Simulation summary

platinum digermanide (PtGe2) in Pnnm, No. 58, (101) surface / GGA-PBE / work function: 4.5 eV
TiN: the TiN(001) surface with 1 O and 2 H added, and 1 Ti removed, structure 9f746d / our DFT code (PBEsol) / energy from the start: 0.12 eV
Ca6TeO6(O2)3 in R-3, No. 148 / r²SCAN / hole self-trapping energy: 1.03 eV / depth of the self-trapped hole's level: 2.31 eV
RbKCuP in P2_1/m, No. 11 / r²SCAN+rVV10 / density: 3.39 g/cm³ / energy above competing phases: 0 meV/atom / cohesive energy: 2.77 eV/atom
InGeTaO6 in P312, No. 149 / HSE / computed least direct gap: 4.49 eV
AgCuZnBr4 in I-4, No. 82 / HSE / computed band gap: 2.9 eV
Na2ZrS3 in C2/m, No. 12 / HSE / computed least direct gap: 2.83 eV
ReCo3Si4 in R3, No. 146 / r²SCAN / magnetic moment: 0.3 μB per atom
Cs3ScICl5 in C2/c / r²SCAN+rVV10 / hole self-trapping energy: 0.96 eV / depth of the self-trapped hole's level: 2.13 eV
Mg8Os3SnH18 in Pm-3m, No. 221 / r²SCAN / density: 5.09 g/cm³ / energy above competing phases: 3 meV/atom / cohesive energy: 3.16 eV/atom
LaRuSi3 in I4mm / r²SCAN / density: 5.94 g/cm³ / energy above competing phases: 4 meV/atom / cohesive energy: 5.58 eV/atom / states at Fermi level: 0.37 per eV per atom
chalcopyrite BeCN2 in I-42d / r²SCAN / formation energy: -0.5 eV per atom
Nd3CuAl5 in P-6, no spin / r²SCAN / formation energy: -0.4 eV per atom
Si: silicon with 1 Pd and 2 H added, and 1 Si removed, in charge state −1, structure e3d7f9 / r²SCAN / energy from the start: -2.39 eV
HoIrGa in Pnma, (112) surface / r²SCAN / surface energy: 1.5 J/m²
InAlS3 in C2/m, No. 12 / HSE / computed band gap: 2.2 eV
ZnTe, doped with 10^16.7 cm⁻³ As, grown at 600 °C with anion share 0.2 / VASP (PBEsol with hybrid band edges) / log10 of the holes per cm³: 16.67 / log10 of the compensating charge per cm³: 12.85 / log10 of the solubility per cm³: 18.60 / supersaturation: -0.646 eV
MoS2 containing 10^20.5 Ta atoms/cm³, grown at 1100 °C and anion richness 1 (0 = anion-poor, 1 = anion-rich) / our DFT code (r²SCAN) / log10 of the holes per cm³: 20.50 / log10 of the solubility per cm³: 20.65 / supersaturation: -0.105 eV
HfPt2 in Pnma, (013) surface / r²SCAN / work function: 4.6 eV
AcOBr in P4/nmm / r²SCAN+rVV10 / formation energy: -3.4 eV per atom
CuSe3I in Pmna, No. 53 / r²SCAN+rVV10 / magnetic moment: 0.0 μB per atom
Pd5HgP in P4/mmm, No. 123 / r²SCAN / formation energy: -0.4 eV per atom
silicon diphosphate (SiP2O7) in P6_3/m, No. 176 / DD-r²SCANH / excess of the least direct gap over the band gap by DD-r2SCANH: 0.00 eV
Sc3TiAs4 in Pm-3m, No. 221 / r²SCAN+rVV10 / volume: 19 Å³ per atom
diamond NV⁻ colour centre with strain components of (−1.5, +1.5, 0)% at a ¹³C concentration of 3.55% / our DFT code (PBE, 216 sites) and PyCCE / contact coupling a of ¹³C at C1: 126 MHz / nuclear memories per centre: 1.26 / Ramsey time T2*: 0.433 µs / Hahn-echo time T2: 0.283 ms
SnSe containing 10^18.83 Na atoms/cm³, grown at 385 °C and anion richness 1 (0 = anion-poor, 1 = anion-rich) / HSE (33% exact exchange) defect energies in mass action / log10 of the holes per cm³: 18.88 / log10 of the compensating charge per cm³: 13.57 / log10 of the solubility per cm³: 19.18 / supersaturation: -0.0884 eV
MgTiW3N6 in P1, No. 1 / r²SCAN / shear modulus: 192 GPa / Young's modulus: 469 GPa
MgBe2N2 in Pnma, No. 62, carbon-for-nitrogen substitution (C_N) / r²SCAN+rVV10, against HSE06's band edges / defect's donor level, below the conduction-band bottom: 4.66 eV / dopant's acceptor level above the valence-band top: 1.37 eV / defect's deepest level, from the nearer band edge: 1.37 eV
PtCu8(301) surface in I4/mmm, No. 139 / learned potential, on a structure that it relaxed and DFT didn't / adsorption energy of H by a learned potential, which relaxed the structure: -0.34 eV / adsorption energy of CH3 by a learned potential, which relaxed the structure: 0.64 eV / adsorption energy of H less that of CH3 by a learned potential, which relaxed the structure: -0.98 eV
thallic chloride (TlCl3) in Pnnm, No. 58, (011) surface / HSE06, with the vacuum from r²SCAN+rVV10 / ionisation energy by HSE06: 8.80 eV / electron affinity by HSE06: 6.36 eV
MgAu9(11-2) surface in P2/m, No. 10 / r²SCAN / surface energy: 0.8 J/m²
W2NiB2(121) surface in Immm, No. 71, ISPIN = 1 / r²SCAN / work function: 4.6 eV